| formula | space group | system | functional | distance from the Be atom to its nearest neighbour, N (charge +1) [Å] | displacement of the Be atom from the lattice site (charge +1) [Å] | distance from the Be atom to its nearest neighbour, N (charge 0) [Å] | displacement of the Be atom from the lattice site (charge 0) [Å] | distance from the Be atom to its nearest neighbour, N (charge -1) [Å] | displacement of the Be atom from the lattice site (charge -1) [Å] |
|---|---|---|---|---|---|---|---|---|---|
| orthorhombic silicon carbodiimide nitride (Si2CN4) | Aea2, No. 41 | beryllium on the silicon site (BeSi) | HSE06 | 1.66 | 0.06 | 1.67 | 0.10 | 1.69 | 0.13 |